Calculations on a complex of the hydrogen interstitial and lanthanum on the zirconium site in m-ZrO2 (charge -1, spin 1/2, about C1 symmetry, nucleus: Zr with 7 O at 2.06 to 2.28 Å, 3.58 Å from the atom with the most spin) with DD-PBE0 on HSE06 geometries (remark: hardly checked against measurements for such a metal; this charge is never the stable one; much of the isotropic part may be the PAW potential's error; the isotropic part is numerically unsure by about 3 MHz; the orbital term is left out, and may be large; the isotropic part lacks core polarization) yield an isotropic component of the ⁹¹Zr hyperfine tensor of -9.42 MHz.

Calculations on a complex of zirconium on the hafnium site and lanthanum on the hafnium site in monoclinic HfO2 (P21/c, no. 14) (charge 0, spin 1/2, about C1 symmetry, nucleus: Zr with 7 O at 1.97 to 2.27 Å, part of the defect, 3.89 Å from the atom with the most spin) with HSE (remark: the isotropic part is numerically unsure by about 3 MHz; the isotropic part lacks core polarization) yield an isotropic component of the ⁹¹Zr hyperfine tensor of 0.14 MHz.

With DD-PBE0 on HSE06 geometries, we obtain for a complex of carbon on the oxygen site and aluminum on the hafnium site in ordered Hf0.5Zr0.5O2 (Pc, no. 7) (polar orthorhombic phase, Hf and Zr in alternate (001) planes, charge 0, spin 1/2, on the O site with 2 Hf and 1 Zr at a mean 2.11 Å, about C1 symmetry, nucleus: Zr with 7 O at 2.09 to 2.26 Å, 3.15 Å from the atom with the most spin) (remark: the isotropic part is numerically unsure by about 3 MHz; the isotropic part lacks core polarization) an isotropic component of the ⁹¹Zr hyperfine tensor of -13.4 MHz.

With HSE, we obtain for Zr on Y's site in cubic Y2O3 (Ia-3) (charge 0, spin 1/2, on the Y site with 6 O at a mean 2.28 Å, about C3 symmetry, nucleus: Zr with 6 O at 2.17 to 2.25 Å, part of the defect and with the most spin) (remark: hardly checked against measurements for such a metal; much of the isotropic part may be the PAW potential's error; the isotropic part is numerically unsure by about 3 MHz; the orbital term is left out, and may be large; the isotropic part lacks core polarization) an isotropic component of the ⁹¹Zr hyperfine tensor of -58.3 MHz.

Calculations on a complex of a vacancy on the zirconium sublattice and fluorine on the oxygen site in ZrSiO4 (I41/amd, no. 141) (charge 0, spin 1/2, about C1 symmetry, nucleus: Zr with 8 O at 1.98 to 2.41 Å, 2.41 Å from the atom with the most spin) with DD-PBE0 on HSE06 geometries (remark: this charge is never the stable one; the isotropic part is numerically unsure by about 3 MHz; the isotropic part lacks core polarization) yield an isotropic component of the ⁹¹Zr hyperfine tensor of 7.32 MHz.

With PBEsol on HSE06 geometries, we obtain for a complex of zirconium on the aluminum site and hafnium on the aluminum site in corundum (Al2O3) (charge +1, spin 1/2, about C3 symmetry, nucleus: Zr with 6 O at 2.02 to 2.18 Å, part of the defect and with the most spin) (remark: hardly checked against measurements for such a metal; much of the isotropic part may be the PAW potential's error; the isotropic part is numerically unsure by about 3 MHz; the orbital term is left out, and may be large; the isotropic part lacks core polarization) an isotropic component of the ⁹¹Zr hyperfine tensor of 12.5 MHz.